Simulation summary

We ran DFT-HSE06 on LuBiO3 [R-3, no. 148] and found that its volume is 15.1 Å³/atom.
We ran DFT-r2SCAN on LaAsO [I4_1/amd, no. 141] and found that its energy of formation is -2.53 eV/atom.